Calculated properties

CoPt [R-3m], (11-20) surface, 9.3 Å film
functional: rev-vdW-DF2
work function φ: 5.01 eV

(110) NiRu surface [P4/mmm, #123], 10.9 Å thick film
functional: r²SCAN
work function φ: 4.90 eV

WAsBr [P63mc], sheet, 2 layers
functional: LDA
remark: doubtful
work function φ: 6.03 eV

ZrNbN2 [P-6m2], (11-20) surface, 4.6 Å film
functional: PBE
work function φ: 3.65 eV